HSE06 gives the Si–Si complex (SiHf–SiHf) in hafnia (space group Pca2₁) (charge +1, spin 1/2, about C1 symmetry, nucleus: Hf with 7 O at 2.09 to 2.26 Å, 3.71 Å from the atom with the most spin) (remark: a lower, rearranged state exists; the electron may be partly the host's own; the isotropic part lacks core polarization) an isotropic ¹⁷⁷Hf hyperfine coupling a of -4.22 MHz and an axial ¹⁷⁷Hf hyperfine coupling b (A∥ = a + 2b) of 0.23 MHz.

DD-PBE0 on HSE06 geometries predicts that Si on Hf's site next to Ta on Hf's site in HfZrO4 (space group Pc) (polar orthorhombic phase, Hf and Zr in alternate (001) planes, charge 0, spin 1/2, about C1 symmetry, nucleus: Hf with 7 O at 2.03 to 2.29 Å, 3.74 Å from the atom with the most spin) (remark: hardly checked against measurements for such a metal; this charge is never the stable one; the isotropic part lacks core polarization) has an isotropic ¹⁷⁷Hf hyperfine coupling a of 1.84 MHz and an axial ¹⁷⁷Hf hyperfine coupling b (A∥ = a + 2b) of 0.41 MHz.